Q: What does ωB97X-D3(BJ) give for the gas-phase ligand-exchange reaction Rh(C<sub>2</sub>H<sub>5</sub>)<sub>2</sub>Cl + Zn(C<sub>2</sub>H<sub>5</sub>)<sub>2</sub> → Rh(C<sub>2</sub>H<sub>5</sub>)<sub>3</sub> + Zn(C<sub>2</sub>H<sub>5</sub>)Cl?
A: The reaction entropy ΔS<sub>r</sub> (298 K, 1 bar) is -10.8 J/(mol K) and the zero-point vibrational energy contribution to the heat of reaction is 0.6 kJ/mol.

Q: What does ωB97X-D3(BJ) give for the vapor-phase abstraction reaction of VCl<sub>4</sub> with hydrogen atoms producing VCl<sub>3</sub> and HCl?
A: The reaction entropy ΔS<sub>r</sub> (298 K, 1 bar) is 52.5 J/(mol K).

Q: What does ωB97X-D3(BJ) give for the gas-phase conversion of W(OH)Br4 to W(OH)2Br3 via protonolysis by H2O with release of HBr?
A: The reaction entropy ΔS<sub>r</sub> (298 K, 1 bar) is -4.8 J/(mol K) and the zero-point vibrational energy contribution to the heat of reaction is -5.6 kJ/mol.

Task: estimate the ωB97X-D3(BJ) result for the gas-phase conversion of SiBr<sub>2</sub>F<sub>2</sub> to SiBrF<sub>3</sub> via protonolysis by HF with release of HBr.
Answer: reaction entropy ΔS<sub>r</sub> (298 K, 1 bar) -1.5 J/(mol K) and zero-point vibrational energy contribution to the heat of reaction -3.6 kJ/mol

Q: What does ωB97X-D3(BJ) give for the gas-phase protolysis Ni(CH2CHCH2)Cp + HN(CH3)2 → Ni(N(CH3)2)Cp + CH3CHCH2?
A: The reaction entropy ΔS<sub>r</sub> (298 K, 1 bar) is 36.1 J/(mol K) and the zero-point vibrational energy contribution to the heat of reaction is -7.4 kJ/mol.

Task: estimate the ωB97X-D3(BJ) result for the gas-phase abstraction SiH3N(CH3)2 + Br → SiH3N(CH2)(CH3) + HBr.
Answer: reaction entropy ΔS<sub>r</sub> (298 K, 1 bar) 35.4 J/(mol K) and zero-point vibrational energy contribution to the heat of reaction -20.5 kJ/mol

Q: What does ωB97X-D3(BJ) give for the gas-phase conversion of GeCl<sub>3</sub>OCH<sub>3</sub> to GeCl<sub>2</sub>(OCH<sub>3</sub>)<sub>2</sub> via protonolysis by CH<sub>3</sub>OH with release of HCl?
A: The reaction entropy ΔS<sub>r</sub> (298 K, 1 bar) is -27.1 J/(mol K) and the zero-point vibrational energy contribution to the heat of reaction is -9.2 kJ/mol.

Q: What does ωB97X-D3(BJ) give for the gas-phase conversion of ScBr<sub>2</sub>F to ScBrF<sub>2</sub> via protonolysis by HF with release of HBr?
A: The reaction entropy ΔS<sub>r</sub> (298 K, 1 bar) is 5.4 J/(mol K) and the zero-point vibrational energy contribution to the heat of reaction is -5.7 kJ/mol.